DFT results

## Pb2CdSnSe4 [R3m]
OFR2 results
formation enthalpy: -0.56 eV per atom

## Ti2MoAl5 [Pmmm]
PET-OMAD-S (machine-learned potential) results
formation enthalpy: -0.36 eV per atom

## HfPdAgIn [F-43m]
rMS-RPBEl results
formation enthalpy: -0.44 eV per atom

## VNbC2 [I41/amd]
DFT-LDA results
remark: doubtful: it includes the strain energy of another functional's geometry
formation enthalpy: -0.49 eV per atom

## HfZrZnAg [P4mm]
PET-MAD-S 1.6 (machine-learned potential) results
remark: doubtful: it relaxed to a cell whose proportions differ from the given one's by over 8%
formation enthalpy: -0.12 eV per atom

## Ti5InAl4 [P4/mmm]
DFT-LDA results
formation enthalpy: -0.39 eV per atom

## In2Ga2AlAs2Sb3 [Cm]
GGA-PBEsol results
formation enthalpy: -0.15 eV per atom

## Ti3MoSi2 [P-3m1]
vdW-DF-cx results
formation enthalpy: -0.61 eV per atom

## Cd4SbAs3Br4 [Cm]
MS1 results
remark: doubtful: it includes the strain energy of another functional's geometry
formation enthalpy: -0.43 eV per atom

## Hf2NbTe6 [P-31m]
r2SCAN+D3(BJ) results
formation enthalpy: -0.79 eV per atom

## SrTiPt2Sn [I-4m2]
PET-MAD-S 1.6 (machine-learned potential) results
formation enthalpy: -0.88 eV per atom

## La4NiGa3 [Pmm2]
AM05 results
remark: doubtful: it includes the strain energy of another functional's geometry
formation enthalpy: -0.48 eV per atom

## KLuO2 [P63/mmc]
MACE-MPA-0 (machine-learned potential) results
formation enthalpy: -2.97 eV per atom

## MoTaNb2W4 [C2/m]
r2SCAN+SOC results
formation enthalpy: -0.07 eV per atom

## AuAgCl6 [P312]
r²SCAN results
formation enthalpy: -0.33 eV per atom

## ordered Al0.5Ga0.5 [Cm]
r2SCAN+SOC results
formation enthalpy: 0.11 eV per atom